Crystal  Space group  System  Functional  Remark  Substitution energy E$_{sub}$ [eV]
trisodium vanadate  No. 121  Ti substitutional on vanadium, 1 in 4  PBEsol  -  1.64
In$_2$PN  No. 156  Ga substitutional on In (next to 3 N and 1 P), 1 in 18  PET-MAD-S 1.6 (machine-learned potential)  -  0.25
MoCrC$_2$  No. 194  vanadium substitutional on Mo, 1 in 8  r2SCAN  doubtful: it includes the strain energy of another functional's geometry  -0.54
R8 Si  R-3  Sb substituting for Si (site 2 of 2), 1 in 32  PET-OMat-S (machine-learned potential)  -  0.57
Ge$_3$Si$_3$N$_8$  No. 174  Sb substitutional on Ge, 1 in 6  LDA  doubtful: it includes the strain energy of another functional's geometry  4.13
tetragonal gamma-lithium aluminum oxide  -  Mg substitutional on Li, 1 in 8  rev-vdW-DF2  doubtful: it includes the strain energy of another functional's geometry  2.04
GeSi3  P3m1  P substituting for Ge, under -1.5% of biaxial strain in the (0001) plane, 1 in 9  PW91  doubtful: it includes the strain energy of another functional's geometry  0.18
La$_2$Bi  No. 139  Hf substitutional on La (5-fold site), 1 in 20  RPBE  doubtful: it includes the strain energy of another functional's geometry  2.28
ζ-Nb$_4$C$_3$  -  N substitutional on C (site 2 of 2), 1 in 12  PET-OMat-S (machine-learned potential)  -  -1.16
BiCuSeO  P4/nmm  As substituting for Se, 1 in 8  PBE  -  0.95
GaAlSb$_2$  No. 160  Si substitutional on Ga, 1 in 7  PET-OMat-S (machine-learned potential)  -  1.00
yttrium orthoaluminate  No. 74  La substitutional on Y, 1 in 8  LDA  doubtful: it includes the strain energy of another functional's geometry  0.29
molybdenum mononitride  No. 194  Mn substitutional on Mo (site 1 of 2), under -0.8% of biaxial strain in the (0001) plane, 1 in 16  PBEsol  -  0.73
monoclinic Li$_2$MnO$_3$  -  P substitutional on O (site 2 of 2), 1 in 18  r2SCAN  -  6.93
Hf$_2$ZrTiO$_8$  No. 121  Sc substitutional on Zr, 1 in 4  r2SCAN  doubtful: it includes the strain energy of another functional's geometry  2.98
Hf$_2$CN  No. 2  Ti substitutional on Hf (next to 2 C and 4 N), 1 in 16  r2SCAN  -  0.39
Zn6S5Te  Cm  Ga substituting for Zn (site 5 of 6), 1 in 12  PBE  -  1.23
Nb$_6$AlGa  No. 200  Pb substitutional on Ga, 1 in 4  r2SCAN+rVV10  doubtful: it includes the strain energy of another functional's geometry  1.09
VMoB$_4$  No. 47  Nb substitutional on vanadium, 1 in 4  PBE  doubtful: it includes the strain energy of another functional's geometry  0.24
Ge$_{11}$Si  No. 1  As substitutional on Ge (site 7 of 11), 1 in 22  PET-MAD-S 1.6 (machine-learned potential)  -  0.41
hexagonal GST-225  No. 164  Pb substitutional on Sb, 1 in 8  r2SCAN+rVV10  doubtful  -0.63
Ga$_3$AlO$_6$  No. 8  N substitutional on O (site 2 of 6), 1 in 18  r2SCAN  doubtful: it includes the strain energy of another functional's geometry  4.34
HfMoAs$_2$  No. 44  Sb substitutional on As (next to 2 Hf and 4 Mo), 1 in 18  PBE  doubtful: it includes the strain energy of another functional's geometry  1.02
WMoO$_2$S$_2$  No. 187  F substitutional on S, 1 in 8  PBE+D3(BJ)  -  -0.73